Calculated properties

monoclinic Au3RhIr2Fe6 (C2/m); GGA-PBEsol; energy of mixing from Fe2RhAu and Fe2IrAu in the P4/mmm structure: -0.888 meV/atom; Poisson's ratio (Hill average): 0.305; longitudinal speed of sound in a polycrystal: 4.822 km/s; transverse speed of sound in a polycrystal: 2.556 km/s; elastic Debye temperature: 356.7 K